| Crystal | Space group | Case | Method | Remark | Surface energy σ [J/m²] |
|---|---|---|---|---|---|
| (100)-oriented AgPt$_{2}$B surface | P2$_{1}$/m | 11.2 Å film | HSEsol | doubtful: it includes the strain energy of another functional's geometry | 1.72 |
| (100)-oriented Au$_{2}$RhSc surface | I$\bar{4}$m2 | 6.1 Å film | PET-OMat-S (machine-learned potential) | - | 1.46 |
| (100)-oriented NiPtRhW surface | I$\bar{4}$m2 | 3.8 Å film | PBEsol | - | 2.88 |
| (110)-oriented Y$_{2}$MgCa surface | P4/mmm | 7.9 Å film | HSE12s | doubtful: it includes the strain energy of another functional's geometry | 0.83 |
| BaZnOS | Pca21 | (110) surface, 10.2 Å film | r²SCAN+D4+SOC | doubtful: it includes the strain energy of another functional's geometry | 0.55 |
| (10$\bar{1}$0)-oriented Ti$_{2}$CSb surface | P6$_{3}$/mmc | 13.9 Å film | LDA | doubtful: it includes the strain energy of another functional's geometry | 2.53 |
| (110)-oriented IrFeRuSi surface | F$\bar{4}$3m | 4.2 Å film | r2SCAN | - | 2.15 |
| (010)-oriented V$_{3}$Ti$_{2}$Si$_{4}$ surface | P2$_{1}$/c | 12.8 Å film | PET-OMat-S (machine-learned potential) | - | 2.42 |